Calculated properties

Compound; Symmetry; System; Theory; Result
FrPtH2; Cmcm; -; r2SCAN; frequency of the lowest Γ-point optical mode (negative values denote imaginary frequencies) 14.82 cm⁻¹
InSrBa₂; P4/mmm, No. 123; -; HSE06; frequency of the lowest Γ-point optical mode (negative values denote imaginary frequencies) 48.06 cm⁻¹
PdKRbBr₄; Pmmm, No. 47; -; r2SCAN; frequency of the lowest Γ-point optical mode (negative values denote imaginary frequencies) 50.60 cm⁻¹
Ga₅N₂P₂As; R3m, No. 160; -; r2SCAN; frequency of the lowest Γ-point optical mode (negative values denote imaginary frequencies) 54.19 cm⁻¹
InB₃Sb₂As₂; Amm2, No. 38; (001)-plane biaxial strain: -4.5%; PBEsol; frequency of the lowest Γ-point optical mode (negative values denote imaginary frequencies) 35.53 cm⁻¹
Zn₄Hg₂TeSSe₄; C2, No. 5; +3.6% shear, axes [100] and [010]; r2SCAN; frequency of the lowest Γ-point optical mode (negative values denote imaginary frequencies) 21.04 cm⁻¹
scandium dioxide (ScO₂); P-1, No. 2; +1% strain applied along the [001] axis; PBEsol; frequency of the lowest Γ-point optical mode (negative values denote imaginary frequencies) 83.47 cm⁻¹
Ni₆GeAs; P4/mmm, No. 123; -; PBEsol; "frequency of the lowest Γ-point optical mode (negative values denote imaginary frequencies) 123.5 cm⁻¹; basal-plane resistivity due to electron-phonon scattering at room temperature 25.14 micro-ohm cm; 300 K lattice-scattering resistivity along c 36.30 micro-ohm cm; electron-phonon coupling parameter 0.210; electronic mean free path at room temperature 6.363 nm"